- aminated m-HfO₂(001) (3.8 μ-NH₂ and 3.8 μ-OH per nm²), reaction N-H* + MoO2Cl2 → N-MoO2Cl* + HCl at a full inhibitor layer of aniline (bound by aniline + NH2* → C6H6N* + NH3; 3.8 per nm²), less one molecule per cell,, 1.06 nm² supercell, gas pressure 10 Pa: transition-state theory on HSE06-D3(BJ)//r²SCAN+rVV10 (remark: not checked against measurements; the slab has a lower form; with estimated vibrations) −k_B d ln k_des/d(1/T) of the gaseous product at 400 °C 0.55 eV, lg(k_des/s⁻¹) for gaseous product desorption, T = 400 °C 11.4